orthorhombic Li2GeSe3 (No. 36)
functional: r²SCAN
average volume per atom: 23.7 A^3/atom